| Compound | System | Theory | Remark | Result |
|---|---|---|---|---|
| adsorbate layer of CHC on Ni2Al3(10-11) with Al termination | cell cross-section 1.21 nm^2 | r2SCAN+rVV10//rev-vdW-DF2 | not checked against measurements; the surface itself rearranges; at best metastable in rev-vdW-DF2 | E_f per adsorbate at 9.1 nm⁻² (average, referenced to CH4(g) and H2(g)) 3.92 eV; E_f per adsorbate at 10.8 nm⁻² (average, referenced to CH4(g) and H2(g)) 4.21 eV |
| adsorbate layer of C2H5 on NiAl(100) with Al termination | cell cross-section 1.0 nm^2 | RPBE//rev-vdW-DF2 | not checked against measurements | E_f per adsorbate at 1.0 nm⁻² (average, referenced to CH4(g) and H2(g)) 1.00 eV; E_f per adsorbate at 3.0 nm⁻² (average, referenced to CH4(g) and H2(g)) 1.08 eV; E_f per adsorbate at 4.0 nm⁻² (average, referenced to CH4(g) and H2(g)) 1.12 eV; E_f per adsorbate at 5.0 nm⁻² (average, referenced to CH4(g) and H2(g)) 1.26 eV; E_f per adsorbate at 6.0 nm⁻² (average, referenced to CH4(g) and H2(g)) 1.43 eV; E_f per adsorbate at 7.0 nm⁻² (average, referenced to CH4(g) and H2(g)) 1.60 eV |
| adlayer of dmap on Ni/Si-terminated NiSi(010) (axes b < a < c) | 1.73 nm² cell, dmap: 1-dimethylamino-2-propoxide | optB88-vdW//rev-vdW-DF2 | not checked against measurements | ⟨ΔEf⟩ per adsorbate at 4.0 nm⁻² vs. CH4(g), H2O(g), NH3(g), H2(g) 3.14 eV |
| adlayer of hfac on Al/Cu-terminated η2-CuAl(001) (axes b < c < a) | 1.48 nm² cell, hfac: hexafluoroacetylacetonate | optB88-vdW//rev-vdW-DF2 | not checked against measurements; at best metastable in rev-vdW-DF2; a forced packing, past saturation | ⟨ΔEf⟩ per adsorbate at 3.4 nm⁻² vs. H2O(g), CH4(g), HF(g), H2(g) 7.31 eV |
| CH3CH(CH2)CH3 overlayer on RuAl(110) with both Al and Ru exposed | cell cross-section 1.01 nm^2 | optB88-vdW//rev-vdW-DF2 | not checked against measurements | E_f per adsorbate at 1.0 nm⁻² (average, referenced to CH4(g) and H2(g)) 1.89 eV; E_f per adsorbate at 2.0 nm⁻² (average, referenced to CH4(g) and H2(g)) 1.85 eV; E_f per adsorbate at 3.0 nm⁻² (average, referenced to CH4(g) and H2(g)) 1.88 eV; E_f per adsorbate at 3.9 nm⁻² (average, referenced to CH4(g) and H2(g)) 1.93 eV; E_f per adsorbate at 4.9 nm⁻² (average, referenced to CH4(g) and H2(g)) 2.26 eV |
| adlayer of PtCp on Pt(111) | cell cross-section 1.69 nm^2 | rev-vdW-DF2 | not checked against measurements; lies above a mixture of thinner and denser layers in rev-vdW-DF2 | E_f per adsorbate at 1.8 nm⁻² (average, referenced to Pt(s), CH4(g) and H2(g)) 5.20 eV; E_f per adsorbate at 3.0 nm⁻² (average, referenced to Pt(s), CH4(g) and H2(g)) 5.37 eV |
| C2H5 overlayer on the Al/Cu-terminated θ-CuAl2(101) surface | cell cross-section 1.41 nm^2 | r2SCAN+rVV10//rev-vdW-DF2 | not checked against measurements | E_f per adsorbate at 7.1 nm⁻² (average, referenced to CH4(g) and H2(g)) 1.35 eV |
| rhodium (100) surface with adsorbed SiH | cell cross-section 1.16 nm^2 | rev-vdW-DF2 | a forced packing, past saturation | E_f per adsorbate at 14.6 nm⁻² (average, referenced to SiH4(g) and H2(g)) -1.68 eV |